Simulation summary

NbPt2 (space group Fd-3m) by vdW-DF -> formation energy -0.25 eV/atom
Ge3S4Sn (space group Pmmm) by GGA-PBEsol -> formation energy -0.30 eV/atom
C10H8I2N2Pd (space group C2/c) by HSE (remark: doubtful: it includes the strain energy of another functional's geometry) -> formation energy -0.09 eV/atom
Co2Nb5TaW4 (space group I4mm) by PET-OMat-S (machine-learned potential) -> formation energy -0.02 eV/atom
AsO4Ta (space group P-4m2) by r²SCAN -> formation energy -1.98 eV/atom
Co3Ni4Pt3 (space group P3m1) by HSE (remark: doubtful: it includes the strain energy of another functional's geometry) -> formation energy -0.09 eV/atom
Cl6HgNa2Sn (space group R3) by PET-OMat-S (machine-learned potential) -> formation energy -1.36 eV/atom
Ag12SnZn3 (space group P4/mmm) by OFR2 (remark: doubtful: it includes the strain energy of another functional's geometry) -> formation energy -0.01 eV/atom